First-principles data

1. methylated amorphous SiO2 as a model for SiOCH, with 2.8 Si–CH3 nm⁻² and 1.4 OH nm⁻², reaction C-H* + RuO4 → C-(RuO4·H)* at a full inhibitor layer of bis(dimethylamino)dimethylsilane (bound by SiMe2(NMe2)2 + H* → SiC4H12N* + C2H7N; 0.7 per nm²), 1.45 nm² cell: optB88-vdW//r2SCAN+rVV10 (remark: not checked against measurements; one patch of a glass that a learned potential made; the slab may have a lower form) transition-state energy relative to the separated reactants 0.77 eV, surface reaction barrier starting from the adsorbed state 1.38 eV, transition-state destabilization by the inhibitor (positive if raised), inhibited minus uninhibited surface at their respective best sites 0.09 eV, ΔE_rxn (separated reactants → adsorbed products) -0.78 eV
2. an O vacancy with added N near the interface of amorphous Al2O3 on amorphous InGaZnO4, 6.4 Å into the amorphous InGaZnO4 from interface 1: r²SCAN (remark: one site in one model; the defect moves or rebonds away from this site; a lower structure may be missing; includes a wider rearrangement of the stack; not checked against measurements) reaction energy for defect passivation using N2 molecules as source or sink of atoms, Fermi level at the middle of the amorphous InGaZnO4 band gap (exothermic negative) 1.70 eV, passivation reaction energy at the midgap Fermi level of amorphous InGaZnO4, NH3 consumed and 3/2 H2 formed (negative if exothermic) 2.69 eV